Computed values

Formula & Case & Method & Remark & Result \\
\hline
a shorted capacitor of wurtzite Al0.67Sc0.33N (0001) between Pt(111) electrodes & 8 cation planes thick, ordered alloy with zigzag chains of the rarer cation, fcc Pt strained to fit the film, abrupt single-domain model, with Ti in place of the metal of the electrode's first plane at its top interface, polarized away from the top interface & HSE06 band edges on the r2SCAN+rVV10 line-up & this method missed its lab check; an electrode reconstructed & electron Schottky barrier height with polarization pointing away from the interface 0.88 eV; electron barrier height for polarization directed toward the interface 2.61 eV; p-type Schottky barrier with polarisation pointing away from the interface 3.46 eV; Schottky barrier for holes Φ$_{Bp}$ (P toward the contact) 1.72 eV \\
bare (110)-oriented molybdenum surface & surface Mo atom (bonded to 10 Mo, and to 2 C and Ru of the adsorbate; 0.2 Å above the adsorbate-free surface's top heavy atom) beside intact adsorbed RuCp2, coverage 0.89 per nm² & r2SCAN on r2SCAN+rVV10 geometries & partly dissociated, with a bond stretched by over 18% & ground-state QTAIM charge of Mo 0.48 e; q$_{Bader}$(Mo) with the core hole (hole charge included) 0.00 e \\
amorphous mixed oxide of indium, gallium and zinc in the atomic proportions 1:2:1 & Ga atom (with a share of the trapped electrons; neighbours O at 1.91, 1.92 and 1.93 Å; nearest metal Ga at 2.57 Å; 1.44 Å from the defect) at an O vacancy (charge 0; the missing O was bonded to 1 In and 2 Ga; nearest metals Ga at 1.4 Å, Ga at 1.5 Å, In at 3.3 Å, In at 3.4 Å and Ga at 3.5 Å) & DFT-r2SCAN & a learned potential made the glass; includes a lasting rearrangement of the glass & Δn$_{s}$ in the atomic sphere relative to the same atom without the defect 0.12 \\
cubic yttrium oxide & nitrogen-for-oxygen substitution paired with a calcium-for-yttrium substitution (NO–CaY), charge +2, spin 1, on the Y site with 6 O at a mean 2.28 Å, about C1 symmetry & PBEsol on HSE06 geometries & - & total spin population on the Ca atoms 0.03 electrons; total spin population on the N atoms 1.22 electrons; total spin population on the O atoms 0.69 electrons; total spin population on the Y atoms 0.06 electrons \\